Computed values

We ran DFT-HSE06 on FrAt (space group Pm-3m) and found that its theoretical bandgap is 3.41 eV.
We ran DFT-PBEsol on sodium at the indium position (6-fold site) in In₃S₄ (space group I4₁/amd, #141) (site fraction 1/12) and found that its DOS near EF (about ±0.4 eV) is 0.202 states/eV per atom.